First-principles data

Compound & Symmetry & System & Method & Remark & Result \\
\hline
hexagonal silicon dioxide (SiO2) & P6_222 & +2% biaxial strain in the (0001) plane & DFT-PBEsol & - & total energy per atom referenced to zero strain 4.787 meV atom⁻¹; average in-plane normal stress (+ tensile, − compressive) 2.821 GPa \\
WAsBr & - & sheet, +1% biaxial strain in its plane & PET-OMat-S (machine-learned potential) & - & total energy per atom referenced to zero strain 1.666 meV atom⁻¹; average in-plane stress (tensile positive) 0.782 N/m \\
Ba2ZrPbO6 & P4/mmm & -1% uniaxial strain along [001] & SevenNet-0 (machine-learned potential) & - & total energy per atom referenced to zero strain 1.061 meV atom⁻¹; stress along the uniaxial loading direction (positive for tension) -2.170 GPa \\
orthorhombic Co3Ag & Imm2 & +3% shear strain between [001] and [010] & MACE-MPA-0 (machine-learned potential) & - & total energy per atom referenced to zero strain 0.452 meV atom⁻¹; shear component of the stress tensor 0.424 GPa \\
monoclinic yttrium scandate (YScO3) & P2/m & +0.5% biaxial strain in the (001) plane & PET-OMAD-S+D3(BJ) (machine-learned potential) & - & total energy per atom referenced to zero strain 0.265 meV atom⁻¹; average in-plane normal stress (+ tensile, − compressive) 0.715 GPa \\
rhombohedral ordered Sn0.8Ge0.2S0.6Te0.4 & R3m & +1% biaxial strain in the (0001) plane, other dimensions held & PET-OMAD-S (machine-learned potential) & - & total energy per atom referenced to zero strain 1.720 meV atom⁻¹; average in-plane normal stress (+ tensile, − compressive) 1.074 GPa \\
cubic perovskite BTO & - & +1.5% uniaxial strain along [111] & PET-OMAD-S (machine-learned potential) & - & total energy per atom referenced to zero strain 2.579 meV atom⁻¹; stress along the uniaxial loading direction (positive for tension) 4.336 GPa \\
wurtzite cadmium sulphide & P6_3mc & +1.2% biaxial strain in the (11-20) plane & Stillinger-Weber (force field) & - & total energy per atom referenced to zero strain 2.953 meV atom⁻¹; average in-plane normal stress (+ tensile, − compressive) 1.537 GPa \\
cubic Zr3Cu & Pm-3m & -0.5% uniaxial strain along [111] & PET-OMat-S (machine-learned potential) & - & total energy per atom referenced to zero strain 0.126 meV atom⁻¹; stress along the uniaxial loading direction (positive for tension) -0.401 GPa \\
monoclinic Ta3NiSi4 & Pm & -3% biaxial strain in the (001) plane & PET-OMAD-S (machine-learned potential) & - & total energy per atom referenced to zero strain 21.01 meV atom⁻¹; average in-plane normal stress (+ tensile, − compressive) -6.286 GPa \\
gallium(II) telluride (GaTe) & - & freestanding sheet, +3% uniaxial strain in its plane, at right angles to a shortest lattice vector, other dimensions held & PBEsol+D3(BJ) & - & total energy per atom referenced to zero strain 6.300 meV atom⁻¹; uniaxial stress (tension positive) 1.815 N/m \\
TiO2 & P3221 & +1.5% biaxial strain in the (0001) plane, other dimensions held & DFT-PBEsol & - & total energy per atom referenced to zero strain 3.839 meV atom⁻¹; average in-plane normal stress (+ tensile, − compressive) 2.370 GPa \\
MgSnZn2O4 & P-42m & +1.6% uniaxial strain along [001] & MACE-MPA-0+D3(BJ) (machine-learned potential) & - & total energy per atom referenced to zero strain 0.440 meV atom⁻¹; stress along the uniaxial loading direction (positive for tension) 0.658 GPa \\
trigonal ordered Mg0.5Zn0.5O & P3m1 & -2.4% biaxial strain in the (0001) plane & PET-OMat-S (machine-learned potential) & - & total energy per atom referenced to zero strain 11.20 meV atom⁻¹; average in-plane normal stress (+ tensile, − compressive) -6.144 GPa \\
tetragonal Cd2HgTe3 & I-4m2 & -0.8% biaxial strain in the (001) plane & DFT-r2SCAN & - & total energy per atom referenced to zero strain 0.634 meV atom⁻¹; average in-plane normal stress (+ tensile, − compressive) -0.320 GPa \\
TaWMo2Se8 & Pmm2 & +3% biaxial strain in the (010) plane, other dimensions held & PBE+D3(BJ) & - & total energy per atom referenced to zero strain 23.18 meV atom⁻¹; average in-plane normal stress (+ tensile, − compressive) 5.902 GPa \\
TiSTe & - & freestanding sheet, +3% uniaxial strain along a shortest lattice vector & BLYP & - & total energy per atom referenced to zero strain 5.961 meV atom⁻¹; uniaxial stress (tension positive) 1.562 N/m \\
AuSn4 & Ccce & -1.2% uniaxial strain along [001] & DFT (LDA) & doubtful & total energy per atom referenced to zero strain 0.992 meV atom⁻¹ \\
tetragonal tantalum phosphide (TaP) & I4_1md & +1.12% shear strain between [100] and [001] & DFT-PBE & - & total energy per atom referenced to zero strain 0.659 meV atom⁻¹; shear component of the stress tensor 1.196 GPa \\
hexagonal ordered W0.5Mo0.5Te2 & P-6m2 & +2.4% shear strain between [1-100] and [0001] & rev-vdW-DF2 & - & total energy per atom referenced to zero strain 0.947 meV atom⁻¹; shear component of the stress tensor 0.490 GPa \\
monoclinic ordered Cd0.75Zn0.25Te0.5Se0.5 & Pm & -2.25% biaxial strain in the (001) plane, other dimensions held & Stillinger-Weber (force field) & - & total energy per atom referenced to zero strain 11.55 meV atom⁻¹; average in-plane normal stress (+ tensile, − compressive) -2.913 GPa \\
hexagonal BaAgAs & P6_3/mmc & +0.75% uniaxial strain along [0001] & TPSS & - & total energy per atom referenced to zero strain 0.226 meV atom⁻¹; stress along the uniaxial loading direction (positive for tension) 0.396 GPa \\
trigonal ordered Zn0.5Cd0.5Se & P3m1 & +2.4% biaxial strain in the (0001) plane & MACE-MPA-0 (machine-learned potential) & - & total energy per atom referenced to zero strain 8.225 meV atom⁻¹; average in-plane normal stress (+ tensile, − compressive) 1.987 GPa \\
rhombohedral AgCrTe2 & R3m & +3% biaxial strain in the (0001) plane, other dimensions held & SevenNet-l3i5 (machine-learned potential) & - & total energy per atom referenced to zero strain 14.88 meV atom⁻¹; average in-plane normal stress (+ tensile, − compressive) 2.833 GPa \\